Calculated properties

## Zn4In4PO9 (space group R3m), middle pair
r²SCAN results
total magnetization of the cell: 2 μB
maximum local spin moment: 0.375 μB

## Sr2TiPtO6 (space group I4/m), gallium replacing platinum, on 1 of 4 sublattice sites
HISS results
remark: doubtful
total magnetization of the cell: 1 μB

## distrontium stannate (space group Cmce), indium replacing strontium, on 1 of 8 sublattice sites
LDA results
total magnetization of the cell: 0.944 μB
maximum local spin moment: 0.409 μB

## calcium pyroantimonate (space group Fd-3m), neutral calcium vacancy, supercell of 44 atoms
GGA-PBEsol results
total magnetization of the cell: 2 μB
maximum local spin moment: 0.709 μB

## magnesium orthogermanate (space group Fd-3m), copper replacing germanium, Cu doping level: 12.5%
r²SCAN+rVV10 results
total magnetization of the cell: 3 μB
maximum local spin moment: 1.108 μB

## LiLuC2O6 (space group R-3), cadmium replacing lutetium, on 1 of 4 sublattice sites
PBEsol+U results
total magnetization of the cell: 1 μB
maximum local spin moment: 0.071 μB

## Na4NpO5 (space group I4/m), nitrogen replacing oxygen (6-fold site), on 1 of 15 sublattice sites
r²SCAN results
total magnetization of the cell: 2.001 μB
maximum local spin moment: 1.256 μB

## RbLiTe (space group P4/nmm), neutral hydrogen interstitial defect, supercell of 48 atoms
AM05 results
total magnetization of the cell: 1 μB

## Cs2NiCl5 (space group I4mm), neutral chlorine vacancy (site 2 of 2), supercell of 32 atoms
GGA-PBEsol results
total magnetization of the cell: 5 μB
maximum local spin moment: 1.432 μB

## AgCoF4 (space group P2/m), nickel replacing cobalt, on 1 of 4 sublattice sites
r²SCAN results
total magnetization of the cell: 2.999 μB
maximum local spin moment: 3.124 μB

## ZnAl2O4 spinel (space group Fd-3m), Ag substituting for Al, 1 in 8
r²SCAN results
total magnetization of the cell: 2 μB
maximum local spin moment: 0.771 μB

## Mo3S5Se (space group P3m1), bismuth replacing molybdenum (site 2 of 3), on 1 of 12 sublattice sites
rVV10 results
remark: doubtful
total magnetization of the cell: 0.199 μB
maximum local spin moment: 0.042 μB

## ceria (cerium(IV) oxide) (space group Fm-3m), carbon replacing oxygen, C doping level: 2.5%
SCAN+rVV10 results
total magnetization of the cell: 2 μB
maximum local spin moment: 0.732 μB

## CaCr2HfO6 (space group R3), neutral calcium vacancy, supercell of 40 atoms
r²SCAN results
total magnetization of the cell: 2 μB
maximum local spin moment: 2.533 μB

## Fe2Bi5O12 (space group P-1), Se substituting for O (site 3 of 4), 1 in 24
MS1 results
remark: not the ground state
total magnetization of the cell: 14 μB

## orthorhombic copper metagermanate, selenium replacing germanium, Se doping level: 12.5%
r²SCAN results
remark: not the ground state
total magnetization of the cell: 8 μB
maximum local spin moment: 0.716 μB

## Cd3SSe2 (space group Cc), arsenic replacing sulfur, on 1 of 6 sublattice sites
GGA-PBEsol results
remark: doubtful: the moment doesn't fit the electron count, so bands are partly filled on this k-mesh
total magnetization of the cell: 0.528 μB
maximum local spin moment: 0.128 μB

## alpha-phosphorus(V) nitride (space group C2/c), selenium replacing nitrogen (site 3 of 3), on 1 of 30 sublattice sites
r²SCAN results
total magnetization of the cell: 1 μB
maximum local spin moment: 0.097 μB

## Zr2CoPt3Si4 (space group P-4m2), neutral silicon vacancy (site 2 of 3), supercell of 40 atoms
HSE results
remark: doubtful
total magnetization of the cell: 4.02 μB

## K2CdSn (space group Cmcm), aluminum replacing cadmium, on 1 of 8 sublattice sites
HSE results
remark: doubtful
total magnetization of the cell: 1 μB

## copper(II) metasilicate (space group Pmma), lithium replacing silicon, Li doping level: 25%
LDA+U results
remark: not the ground state; doubtful: the moment doesn't fit the electron count, so bands are partly filled on this k-mesh
total magnetization of the cell: 3.166 μB
maximum local spin moment: 0.516 μB

## Ca3NSb (space group P63/mmc), tin replacing antimony, on 1 of 6 sublattice sites
MS2 results
remark: doubtful
total magnetization of the cell: 0.000 μB
maximum local spin moment: 0.000 μB

## Lu2MnSe4 (space group I41/amd), hafnium replacing lutetium, on 1 of 8 sublattice sites
optPBE-vdW results
remark: doubtful: the moment doesn't fit the electron count, so bands are partly filled on this k-mesh
total magnetization of the cell: 19.22 μB
maximum local spin moment: 4.160 μB

## La2S2Po (space group P-3m1), bismuth replacing polonium, Bi doping level: 16.7%
r²SCAN results
total magnetization of the cell: 1 μB
maximum local spin moment: 0.295 μB

## CsMgAgS2 (space group Cmme), neutral magnesium vacancy, supercell of 30 atoms
HISS results
remark: doubtful
total magnetization of the cell: 2 μB

## In3AlP3As (space group Cm), neutral arsenic vacancy (site 2 of 2), supercell of 32 atoms
r²SCAN+rVV10 results
remark: doubtful: the moment doesn't fit the electron count, so bands are partly filled on this k-mesh
total magnetization of the cell: 0.889 μB
maximum local spin moment: 0.105 μB

## InAlN2 (space group Pm), C substituting for N (site 3 of 8), 1 in 16
MS2 results
total magnetization of the cell: 1 μB
maximum local spin moment: 0.271 μB

## Ba5SnGe2 (space group Fmmm), copper replacing germanium, on 1 of 8 sublattice sites
r²SCAN results
remark: doubtful: two programs disagree under PBEsol
total magnetization of the cell: 1.177 μB

## CdCrF6 (space group R-3), silver replacing cadmium, on 1 of 4 sublattice sites
r²SCAN+rVV10 results
total magnetization of the cell: 7 μB
maximum local spin moment: 1.720 μB

## trizinc divanadate (space group Cmce), lead replacing vanadium, on 1 of 4 sublattice sites
LDA+U results
remark: doubtful
total magnetization of the cell: 0.002 μB
maximum local spin moment: 0.001 μB

## KNaPtTe2 (space group Cmc21), chlorine replacing tellurium (7-fold site), on 1 of 12 sublattice sites
r²SCAN+D3(BJ)-ATM results
total magnetization of the cell: 1 μB
maximum local spin moment: 0.216 μB

## wurtzite zinc(II) oxide (space group P63mc), molybdenum replacing zinc, on 1 of 18 sublattice sites
r²SCAN results
remark: doubtful
total magnetization of the cell: 2 μB